{"formula": "gas-phase reaction Re(CO)5 → Re(CO)4 + CO", "xc": "a collision-limit estimate on CCSD(T)//PBE0-D3(BJ)", "remark": "not checked against measurements; the program warned about an electronic state", "upper limit of log10 k∞ (k∞ in s⁻¹) at 200 °C": -4.6, "upper limit of log10 k∞ (k∞ in s⁻¹) at 300 °C": -0.6, "upper limit of log10 k∞ (k∞ in s⁻¹) at 400 °C": 2.2}
{"formula": "the gas-phase reaction MoCl5(NH3) → MoCl5 + NH3", "xc": "a collision-limit estimate on ωB97M(2)//PBE0-D3(BJ)", "remark": "not checked against measurements", "upper limit of log10 k∞ (k∞ in s⁻¹) at 200 °C": 6.1, "upper limit of log10 k∞ (k∞ in s⁻¹) at 300 °C": 8.2, "upper limit of log10 k∞ (k∞ in s⁻¹) at 400 °C": 9.6}
{"formula": "the gas-phase reaction In(NiPr2)3 → In(NiPr2)2 + NiPr2", "xc": "a collision-limit estimate on PBE0-D3(BJ)", "remark": "not checked against measurements", "upper limit of log10 k∞ (k∞ in s⁻¹) at 200 °C": -1.4, "upper limit of log10 k∞ (k∞ in s⁻¹) at 300 °C": 2.5, "upper limit of log10 k∞ (k∞ in s⁻¹) at 400 °C": 5.3}
{"formula": "gas-phase reaction LaCl2(NHMe) → LaCl2 + NHMe", "xc": "a collision-limit estimate on CCSD(T)//PBE0-D3(BJ)", "remark": "not checked against measurements", "upper limit of log10 k∞ (k∞ in s⁻¹) at 200 °C": -24.1, "upper limit of log10 k∞ (k∞ in s⁻¹) at 300 °C": -16.7, "upper limit of log10 k∞ (k∞ in s⁻¹) at 400 °C": -11.5}
{"formula": "gas-phase reaction Ni(vtms)(CO)3 → Ni(vtms)(CO)2 + CO", "case": "vtms: vinyltrimethylsilane", "xc": "a collision-limit estimate on ωB97M(2)//PBE0-D3(BJ)", "remark": "not checked against measurements", "upper limit of log10 k∞ (k∞ in s⁻¹) at 200 °C": 5.8, "upper limit of log10 k∞ (k∞ in s⁻¹) at 300 °C": 7.9, "upper limit of log10 k∞ (k∞ in s⁻¹) at 400 °C": 9.3}
{"formula": "the gas-phase reaction InCl3(NHMe2) → InCl3 + HNMe2", "xc": "a collision-limit estimate on r2SCAN-D4//PBE0-D3(BJ)", "remark": "not checked against measurements", "upper limit of log10 k∞ (k∞ in s⁻¹) at 200 °C": 2.4, "upper limit of log10 k∞ (k∞ in s⁻¹) at 300 °C": 5.2, "upper limit of log10 k∞ (k∞ in s⁻¹) at 400 °C": 7.1}
{"formula": "gas-phase reaction ZnMeI → ZnI + Me", "xc": "a collision-limit estimate on r2SCAN-D4//PBE0-D3(BJ)", "remark": "not checked against measurements", "upper limit of log10 k∞ (k∞ in s⁻¹) at 200 °C": -13.1, "upper limit of log10 k∞ (k∞ in s⁻¹) at 300 °C": -7.7, "upper limit of log10 k∞ (k∞ in s⁻¹) at 400 °C": -3.9}
{"formula": "the gas-phase reaction SbH3 → SbH2 + H", "xc": "a collision-limit estimate on ωB97M(2)//PBE0-D3(BJ)", "remark": "not checked against measurements", "upper limit of log10 k∞ (k∞ in s⁻¹) at 200 °C": -14.0, "upper limit of log10 k∞ (k∞ in s⁻¹) at 300 °C": -8.6, "upper limit of log10 k∞ (k∞ in s⁻¹) at 400 °C": -4.9}
{"formula": "gas-phase reaction MoF5(NEt2) → MoF5 + NEt2", "xc": "a collision-limit estimate on ωB97M(2)//PBE0-D3(BJ)", "remark": "not checked against measurements", "upper limit of log10 k∞ (k∞ in s⁻¹) at 200 °C": -3.8, "upper limit of log10 k∞ (k∞ in s⁻¹) at 300 °C": 0.4, "upper limit of log10 k∞ (k∞ in s⁻¹) at 400 °C": 3.3}
{"formula": "gas-phase reaction InCl2(dmp) → InCl2 + dmp", "case": "dmp: 3-dimethylaminopropyl", "xc": "a collision-limit estimate on r2SCAN-D4//PBE0-D3(BJ)", "remark": "not checked against measurements", "upper limit of log10 k∞ (k∞ in s⁻¹) at 200 °C": -13.8, "upper limit of log10 k∞ (k∞ in s⁻¹) at 300 °C": -7.7, "upper limit of log10 k∞ (k∞ in s⁻¹) at 400 °C": -3.5}
{"formula": "the gas-phase reaction WCl3(OH)3 → WCl2(OH)3 + Cl", "xc": "a collision-limit estimate on ωB97M(2)//PBE0-D3(BJ)", "remark": "not checked against measurements", "upper limit of log10 k∞ (k∞ in s⁻¹) at 200 °C": -9.4, "upper limit of log10 k∞ (k∞ in s⁻¹) at 300 °C": -4.8, "upper limit of log10 k∞ (k∞ in s⁻¹) at 400 °C": -1.5}
{"formula": "gas-phase reaction TiEt(OMe)3 → TiEt(OMe)2 + OMe", "xc": "a collision-limit estimate on r2SCAN-D4//PBE0-D3(BJ)", "remark": "not checked against measurements", "upper limit of log10 k∞ (k∞ in s⁻¹) at 200 °C": -28.0, "upper limit of log10 k∞ (k∞ in s⁻¹) at 300 °C": -19.7, "upper limit of log10 k∞ (k∞ in s⁻¹) at 400 °C": -13.8}
{"formula": "gas-phase reaction LaCp3(NMe3) → LaCp3 + NMe3", "xc": "a collision-limit estimate on r2SCAN-D4//PBE0-D3(BJ)", "remark": "not checked against measurements; at the collision or kT/h limit", "upper limit of log10 k∞ (k∞ in s⁻¹) at 400 °C": 13.1}
{"formula": "gas-phase reaction Si(NMe2)3(Me-amd) → Si(NMe2)3 + Me-amd", "case": "Me-amd: N,N'-dimethylacetamidinato", "xc": "a collision-limit estimate on CCSD(T)//PBE0-D3(BJ)", "remark": "not checked against measurements; the program warned about an electronic state", "upper limit of log10 k∞ (k∞ in s⁻¹) at 200 °C": -26.1, "upper limit of log10 k∞ (k∞ in s⁻¹) at 300 °C": -17.8, "upper limit of log10 k∞ (k∞ in s⁻¹) at 400 °C": -11.9}
{"formula": "gas-phase reaction Zr(MeCp)(NMe2)3 → Zr(MeCp)(NMe2)2 + NMe2", "xc": "a collision-limit estimate on ωB97M(2)//PBE0-D3(BJ)", "remark": "not checked against measurements", "upper limit of log10 k∞ (k∞ in s⁻¹) at 200 °C": -18.8, "upper limit of log10 k∞ (k∞ in s⁻¹) at 300 °C": -12.1, "upper limit of log10 k∞ (k∞ in s⁻¹) at 400 °C": -7.3}
{"formula": "the gas-phase reaction BMe2(NMe2) → BMe2 + NMe2", "xc": "a collision-limit estimate on ωB97M-V//PBE0-D3(BJ)", "remark": "not checked against measurements", "upper limit of log10 k∞ (k∞ in s⁻¹) at 200 °C": -37.0, "upper limit of log10 k∞ (k∞ in s⁻¹) at 300 °C": -27.1, "upper limit of log10 k∞ (k∞ in s⁻¹) at 400 °C": -20.1}
{"formula": "the gas-phase reaction Ti(CH2SiMe3)(NMe2)3 → Ti(NMe2)3 + CH2SiMe3", "xc": "a collision-limit estimate on CCSD(T)//PBE0-D3(BJ)", "remark": "not checked against measurements", "upper limit of log10 k∞ (k∞ in s⁻¹) at 200 °C": -12.2, "upper limit of log10 k∞ (k∞ in s⁻¹) at 300 °C": -6.4, "upper limit of log10 k∞ (k∞ in s⁻¹) at 400 °C": -2.4}
{"formula": "gas-phase reaction [GaMe2(NEt2)]2 → 2 GaMe2(NEt2)", "xc": "a collision-limit estimate on ωB97M(2)//PBE0-D3(BJ)", "remark": "not checked against measurements", "upper limit of log10 k∞ (k∞ in s⁻¹) at 200 °C": 0.7, "upper limit of log10 k∞ (k∞ in s⁻¹) at 300 °C": 4.1, "upper limit of log10 k∞ (k∞ in s⁻¹) at 400 °C": 6.5}
{"formula": "the gas-phase reaction YCl3(PMe3) → YCl3 + PMe3", "xc": "a collision-limit estimate on ωB97M-V//PBE0-D3(BJ)", "remark": "not checked against measurements", "upper limit of log10 k∞ (k∞ in s⁻¹) at 200 °C": 2.8, "upper limit of log10 k∞ (k∞ in s⁻¹) at 300 °C": 5.5, "upper limit of log10 k∞ (k∞ in s⁻¹) at 400 °C": 7.4}
{"formula": "the gas-phase reaction SnH2(NMe2)2 → SnH2(NMe2) + NMe2", "xc": "a collision-limit estimate on PBE0-D3(BJ)", "remark": "not checked against measurements", "upper limit of log10 k∞ (k∞ in s⁻¹) at 200 °C": -4.8, "upper limit of log10 k∞ (k∞ in s⁻¹) at 300 °C": -0.4, "upper limit of log10 k∞ (k∞ in s⁻¹) at 400 °C": 2.6}
{"formula": "the gas-phase reaction Pd(PMe3)3 → Pd(PMe3)2 + PMe3", "xc": "a collision-limit estimate on r2SCAN-D4//PBE0-D3(BJ)", "remark": "not checked against measurements", "upper limit of log10 k∞ (k∞ in s⁻¹) at 200 °C": 7.8, "upper limit of log10 k∞ (k∞ in s⁻¹) at 300 °C": 9.6, "upper limit of log10 k∞ (k∞ in s⁻¹) at 400 °C": 10.8}
{"formula": "gas-phase reaction Sb(NH2)3 → Sb(NH2)2 + NH2", "xc": "a collision-limit estimate on ωB97M-V//PBE0-D3(BJ)", "remark": "not checked against measurements", "upper limit of log10 k∞ (k∞ in s⁻¹) at 200 °C": -13.2, "upper limit of log10 k∞ (k∞ in s⁻¹) at 300 °C": -7.7, "upper limit of log10 k∞ (k∞ in s⁻¹) at 400 °C": -3.9}
{"formula": "gas-phase reaction RhCp(vtms)(CO) → RhCp(vtms) + CO", "case": "vtms: vinyltrimethylsilane", "xc": "a collision-limit estimate on ωB97M-V//PBE0-D3(BJ)", "remark": "not checked against measurements", "upper limit of log10 k∞ (k∞ in s⁻¹) at 200 °C": 0.9, "upper limit of log10 k∞ (k∞ in s⁻¹) at 300 °C": 3.9, "upper limit of log10 k∞ (k∞ in s⁻¹) at 400 °C": 5.9}
{"formula": "gas-phase reaction BiMe2(NHtBu) → BiMe2 + NHtBu", "xc": "a collision-limit estimate on CCSD(T)//PBE0-D3(BJ)", "remark": "not checked against measurements", "upper limit of log10 k∞ (k∞ in s⁻¹) at 200 °C": -4.2, "upper limit of log10 k∞ (k∞ in s⁻¹) at 300 °C": -0.1, "upper limit of log10 k∞ (k∞ in s⁻¹) at 400 °C": 2.8}